Calculated properties

monoclinic HfO2 (P21/c), Si on Hf's site next to Sn on Hf's site, charge +1, spin 1/2, about C1 symmetry, nucleus: O with 1 O at 2.14 Å and 3 Hf at 2.14 to 2.18 Å, with the most spin
functional: HSE06 hybrid DFT
a_iso(¹⁷O): -78.5 MHz
¹⁷O dipolar hyperfine coupling T (A∥ = a_iso + 2T): -97.8 MHz
¹⁷O quadrupole coupling constant: -8.95 MHz
asymmetry parameter of the electric-field-gradient (EFG) tensor: 0.10
atomic spin population (Voronoi partitioning): 0.605 electrons
local s-channel spin population (PAW-sphere projection): 0.014 electrons

alpha-Al2O3 (R-3c), Hf on Al's site next to a vacancy of O, charge -1, spin 1, about C1 symmetry, nucleus: O with 4 Al at 1.86 to 1.96 Å, 3.44 Å from the atom with the most spin
functional: DD-PBE0 on HSE06 geometries
remark: the ground state is unsure
a_iso(¹⁷O): -16.2 MHz
¹⁷O dipolar hyperfine coupling T (A∥ = a_iso + 2T): -1.69 MHz
¹⁷O quadrupole coupling constant: 2.09 MHz
atomic spin population (Voronoi partitioning): 0.036 electrons

monoclinic ZrO₂, Sc–C defect pair (Sc_Zr–C_O), charge 0, spin 1/2, on the O site with 3 Zr at a mean 2.09 Å, about C1 symmetry, nucleus: O with 3 Zr at 2.01 to 2.11 Å, 2.82 Å from the atom with the most spin
functional: HSE06 hybrid DFT
remark: this charge is never the stable one
a_iso(¹⁷O): -7.07 MHz
¹⁷O dipolar hyperfine coupling T (A∥ = a_iso + 2T): -2.45 MHz
¹⁷O quadrupole coupling constant: 0.92 MHz
asymmetry parameter of the electric-field-gradient (EFG) tensor: 0.71
atomic spin population (Voronoi partitioning): 0.014 electrons
local s-channel spin population (PAW-sphere projection): 0.001 electrons

beta-Ga₂O₃ (#12), Ti–Ge defect pair (Ti_Ga–Ge_Ga), charge +1, spin 1/2, on the Ga site with 4 O at a mean 1.84 Å and the Ga site with 6 O at a mean 2.00 Å, about C1 symmetry, nucleus: O with 2 Ga at 1.82 to 1.94 Å and 1 Ti at 2.00 Å, 2.0 Å from the atom with the most spin
functional: PBEsol on HSE06 geometries
a_iso(¹⁷O): 1.48 MHz
¹⁷O dipolar hyperfine coupling T (A∥ = a_iso + 2T): -1.89 MHz
¹⁷O quadrupole coupling constant: -3.78 MHz
atomic spin population (Voronoi partitioning): 0.015 electrons

ordered Hf₀.₅Zr₀.₅O₂ (#7), F–Al defect pair (F_O–Al_Hf), polar orthorhombic phase, Hf and Zr in alternate (001) planes, charge +1, spin 1/2, on the O site with 2 Hf and 1 Zr at a mean 2.11 Å, about C1 symmetry, nucleus: O with 1 Al at 1.88 Å and 2 Zr at 2.05 to 2.22 Å, 2.65 Å from the atom with the most spin
functional: PBEsol on HSE06 geometries
remark: a lower, rearranged state exists
a_iso(¹⁷O): -4.85 MHz
¹⁷O dipolar hyperfine coupling T (A∥ = a_iso + 2T): -10.1 MHz
atomic spin population (Voronoi partitioning): 0.064 electrons

rutile TiO₂ (#136), Tc incorporated on the Ti sublattice, charge +1, spin 1, about C2 symmetry, nucleus: O with 1 Tc at 1.90 Å and 2 Ti at 2.03 to 2.07 Å, 1.9 Å from the atom with the most spin, mean of 2 alike
functional: r²SCAN on HSE06 geometries
remark: in a test radical the isotropic part was over 25% off the all-electron value
a_iso(¹⁷O): -1.43 MHz
¹⁷O dipolar hyperfine coupling T (A∥ = a_iso + 2T): -6.03 MHz

rutile SnO₂, Tc incorporated on the Sn sublattice, charge 0, spin 3/2, about D2h symmetry, nucleus: O with 3 Sn at 2.06 Å, 4.26 Å from the atom with the most spin, mean of 8 alike
functional: r²SCAN on HSE06 geometries
remark: in a test radical the isotropic part was over 25% off the all-electron value
a_iso(¹⁷O): -0.72 MHz
¹⁷O dipolar hyperfine coupling T (A∥ = a_iso + 2T): -0.22 MHz

HfSiO4 (I41/amd), Si on Hf's site next to Si on Hf's site, charge +2, spin 1, about C1 symmetry, nucleus: O with 1 Si at 1.70 Å and 1 Hf at 2.36 Å, with the most spin
functional: HSE06 hybrid DFT
a_iso(¹⁷O): -20.2 MHz
¹⁷O dipolar hyperfine coupling T (A∥ = a_iso + 2T): -65.6 MHz
¹⁷O quadrupole coupling constant: -14.9 MHz
asymmetry parameter of the electric-field-gradient (EFG) tensor: 0.33
atomic spin population (Voronoi partitioning): 0.897 electrons
local s-channel spin population (PAW-sphere projection): 0.012 electrons

α-quartz SiO2 (P3221), Ga on Si's site next to Ge on Si's site, charge 0, spin 1/2, about C1 symmetry, nucleus: O with 1 Si at 1.60 Å and 1 Ga at 1.78 Å, 2.75 Å from the atom with the most spin
functional: HSE06 hybrid DFT
remark: HSE06, which gave the structure, may spread the hole too far
a_iso(¹⁷O): -10.3 MHz
¹⁷O dipolar hyperfine coupling T (A∥ = a_iso + 2T): -9.48 MHz
¹⁷O quadrupole coupling constant: -4.76 MHz
asymmetry parameter of the electric-field-gradient (EFG) tensor: 0.26
atomic spin population (Voronoi partitioning): 0.052 electrons
local s-channel spin population (PAW-sphere projection): 0.002 electrons

B1 MgO, Ga–Ga defect pair (Ga_Mg–Ga_Mg), charge +1, spin 1/2, about C2v symmetry, nucleus: O with 1 Ga at 2.07 Å and 5 Mg at 2.09 to 2.13 Å, 2.07 Å from the atom with the most spin, mean of 2 alike
functional: HSE06 hybrid DFT
remark: this charge is never the stable one
a_iso(¹⁷O): -114 MHz
¹⁷O dipolar hyperfine coupling T (A∥ = a_iso + 2T): -9.73 MHz
¹⁷O quadrupole coupling constant: -1.68 MHz
asymmetry parameter of the electric-field-gradient (EFG) tensor: 0.10
atomic spin population (Voronoi partitioning): 0.067 electrons
local s-channel spin population (PAW-sphere projection): 0.012 electrons

rutile GeO2 (P42/mnm), As on Ge's site next to a vacancy of O, charge 0, spin 1/2, about Cs symmetry, nucleus: O with 3 Ge at 1.86 to 1.96 Å, 1.96 Å from the atom with the most spin, mean of 2 alike
functional: HSE06 hybrid DFT
remark: this charge is never the stable one
a_iso(¹⁷O): -86.7 MHz
¹⁷O dipolar hyperfine coupling T (A∥ = a_iso + 2T): -8.61 MHz
¹⁷O quadrupole coupling constant: 7.83 MHz
asymmetry parameter of the electric-field-gradient (EFG) tensor: 0.08
atomic spin population (Voronoi partitioning): 0.061 electrons
local s-channel spin population (PAW-sphere projection): 0.010 electrons